Crystal & Space group & Case & Theory & Remark & Result \\
\hline
monoclinic zirconium oxide & - & (Ge_{Zr} + Sc_{Zr}) complex, charge 0, spin 1/2, about C1 symmetry, nucleus: Zr with 7 O at 2.04 to 2.33 Å, 2.17 Å from the atom with the most spin & HSE06 & a lower, rearranged state exists & CQ(⁹¹Zr) -37.0 MHz; EFG asymmetry parameter η 0.48; ∫(ρ↑ − ρ↓) dV over the atom's Voronoi cell -0.019 electrons; net s-electron spin within the atom's projector augmented-wave sphere -0.003 electrons; PAW-sphere p spin population of the atom -0.001 electrons; atomic d spin population ρd (PAW sphere) -0.014 electrons \\
ordered Hf0.5Zr0.5O2 & Pc & (Ga_{Hf} + Si_{Hf}) complex, polar orthorhombic phase, Hf and Zr in alternate (001) planes, charge 0, spin 1/2, about C1 symmetry, nucleus: Zr with 7 O at 2.04 to 2.33 Å, 3.45 Å from the atom with the most spin & DD-PBE0 on HSE06 geometries & a lower, rearranged state exists; the sign means little, as η is near 1 & CQ(⁹¹Zr) -31.3 MHz \\
m-hafnium dioxide & - & (Lu_{Hf} + Zr_{Hf}) complex, charge 0, spin 1/2, about C1 symmetry, nucleus: Zr with 7 O at 2.01 to 2.27 Å, part of the defect, 3.8 Å from the atom with the most spin & PBEsol on HSE06 geometries & - & CQ(⁹¹Zr) -24.0 MHz; ∫(ρ↑ − ρ↓) dV over the atom's Voronoi cell -0.002 electrons \\